DFT results

At the optB88-vdW//rev-vdW-DF2 level, AlH2(acac)* → AlH2* + acac* on Mo(110) (acac: acetylacetonate) (remark: the same calculation in rev-vdW-DF2 missed its lab check; DFT didn't follow the whole path) shows a transition-state energy relative to the adsorbed reactant of 0.36 eV and a transition-state energy relative to the gas-phase reactant of -3.03 eV.

According to rev-vdW-DF2, the reaction Cu(cod)* → Cu* + cod* on Cu(111) (cod: 1,5-cyclooctadiene) (remark: this method missed its lab check) has a transition-state energy relative to the adsorbed reactant of 0.90 eV.